Calculated properties

According to MACE-MPA-0+D3(BJ) (machine-learned potential), MgCaAsCl (R-3m) (at 6 GPa) has a lowest optical phonon at the zone centre (negative if imaginary) of 87.66 cm⁻¹.